Crystal	Space group	Case	Functional	Remark	Result	observed
V$_{2}$Pt$_{3}$	Cmcm	in the V$_{2}$Ni$_{3}$ lattice	HSE03	-	N(E) within ~0.2 eV of E$_{F}$ 0.580 states/eV per atom	-
Sr$_{5}$Ag	P4/mmm	+2% biaxial strain in (100), no Poisson relaxation	hybrid DFT (HSE06)	-	N(E) within ~0.2 eV of E$_{F}$ 0.991 states/eV per atom; avg. in-plane stress (+ = tension) 0.645 GPa	-
MoAg	R$\bar{3}$m	-	RPA@r2SCAN	-	ΔH$_{f}$ 0.50 eV/atom	-
Sc$_{4}$SiSe$_{2}$S	Fmmm	-	HISS+SOC	-	theoretical energy gap 0.00 eV	-
GeF$_{4}$	C2/c	(010) biaxial strain, ε = +1%	r2SCAN+D3(BJ)	-	E$_{strain}$ 0.216 meV per atom; avg. in-plane stress (+ = tension) 0.240 GPa	-
Ta3Rh	Cmcm	-	r2SCAN+SOC	-	atomic volume 16.7 Å3/atom	-
SrO$_{2}$	C2/c	strained +1.5% in shear between [010] and [001]	GLLB-SC	doubtful: the differences between the cells may be largely numerical noise or rounding	orientationally averaged effective hole mass (harmonic average) 2.324 m_0	-
ZrPt$_{7}$	Fm$\bar{3}$m	+3% axial strain in the [111] direction	DFT-PBEsol	-	atomic volume 15.7 Å3/atom	-
Cs$_{2}$PoI$_{6}$	Fm$\bar{3}$m	(110) biaxial strain, ε = +3%	DFT-PBEsol	-	theoretical energy gap 1.34 eV	-
TeAsCl	C2/m	-	rev-vdW-DF2	-	atomic volume 26.7 Å3/atom	-
BaZrS$_{4}$	C2/c	-	SevenNet-l3i5 (machine-learned potential)	without LO-TO splitting	highest Γ-point phonon frequency 504 cm^-1	-
Au$_{3}$Cu$_{3}$P$_{2}$S$_{8}$	P1	in the Ag$_{3}$Cu$_{3}$P$_{2}$S$_{8}$ lattice	hybrid DFT (HSE06)	-	theoretical direct band gap 2.405 eV	-
ZrCd2Sb	I-4m2	-	DFT-PBEsol	-	ΔH$_{f}$ -0.22 eV/atom	-
Sc$_{2}$Se$_{3}$	Fddd	(001) biaxial strain, ε = +1%	GLLB-SC	-	theoretical direct band gap 1.736 eV	unstrained Sc2Se3 (Fddd): band gap = 2.13 eV
Sr$_{4}$TeSe$_{3}$	Imma	-	PET-MAD-S 1.6+D3(BJ) (machine-learned potential)	-	S-wave velocity of the polycrystalline material 2.480 km/s; elastic-constant Debye temperature T$_{D}$ 257.9 K	-
AgAl	P6/mmm	in the AgIn lattice	SCAN	doubtful	N(E) within ~0.2 eV of E$_{F}$ 0.364 states/eV per atom	-
AcMnTeO$_{6}$	P$\bar{3}$1m	-	LAK	not the ground state; doubtful: it includes the strain energy of another functional's geometry	total energy with respect to the P312-ordered phase 212.0 meV per atom	-
CaZnSn$_{4}$	Immm	-	DFT-PBEsol	-	N(E) within ~0.2 eV of E$_{F}$ 0.425 states/eV per atom	-
CuAlS$_{2}$	P4$_{2}$/m	-	PET-OMat-S (machine-learned potential)	-	elastic stiffness c44 2.57 GPa; Voigt-Reuss-Hill Poisson ratio ν$_{VRH}$ 0.233; polycrystalline longitudinal elastic wave velocity v$_{l}$ 2.586 km/s; S-wave velocity of the polycrystalline material 1.526 km/s; elastic-constant Debye temperature T$_{D}$ 172.8 K	-
NiGeO$_{3}$	R$\bar{3}$	-	rigid-ion Morse (force field)	-	softest optical mode frequency at q = 0 (negative if unstable) 169.2 cm^-1	-
ZrMnGe	P$\bar{6}$2m	all spins aligned parallel	DFT-PBEsol	-	atomic volume 16.0 Å3/atom	-
Cs$_{4}$Pb$_{4}$I$_{3}$Cl$_{9}$	Pm	-	DFT-PBEsol	-	theoretical energy gap 2.56 eV	-
PtCu	C2/m	-	vdW-DF3-opt1	-	N(E) within ~0.2 eV of E$_{F}$ 0.627 states/eV per atom; mean carrier speed at the Fermi energy 4.086 10⁵ m/s	-
Np	P4/nmm	+3% biaxial strain in (001), no Poisson relaxation	DFT (r2SCAN)	doubtful	mean carrier speed at the Fermi energy 1.936 10⁵ m/s	-
TaV3Ir2Co4	Pmn21	-	SevenNet-0 (machine-learned potential)	-	maximum zone-centre vibrational frequency of the computational cell 287.6 cm^-1	-
Sc$_{2}$InO	R$\bar{3}$m	-	SCAN	-	N(E) within ~0.2 eV of E$_{F}$ 0.300 states/eV per atom; mean carrier speed at the Fermi energy 5.051 10⁵ m/s	-
anticotunnite Li$_{2}$O	-	+0.75% axial strain in the [001] direction	mBJ	doubtful: the differences between the cells may be largely numerical noise or rounding	average electron effective mass 0.79 m_0	-
hexagonal ZnIn$_{2}$S$_{4}$	P$\bar{3}$m1	-	HSE06+D3	-	average electron effective mass 0.26 m_0	-
YScAu2Cd2	P4/mmm	+3% biaxial strain in the (110) plane	DFT-PBEsol	-	theoretical energy gap 0.00 eV	-
6H-Ba$_{4}$Ta$_{2}$O$_{9}$	P6$_{3}$/m	-2.4% axial strain in the [1$\bar{1}$00] direction	DFT-PBEsol	-	E$_{strain}$ 3.065 meV per atom; σ$_{uniaxial}$ (tensile > 0) -2.357 GPa	-
BiTe	F$\bar{4}$3m	-	GFN1-xTB (tight binding)	-	ΔE relative to the B1 phase 647.5 meV per atom	-
Sr$_{5}$CaO$_{6}$	C2/m	-3% biaxial strain in (010), no Poisson relaxation	DFT (r2SCAN)	-	E$_{strain}$ 24.56 meV per atom; avg. in-plane stress (+ = tension) -8.108 GPa	-